compound & space group & theory & lowest zone-center optical phonon frequency (negative if imaginary) [cm-1] \\
\hline
GeMoSi3Ta & P4mm, no. 99 & PET-OMat-S (machine-learned potential) & 137.5 \\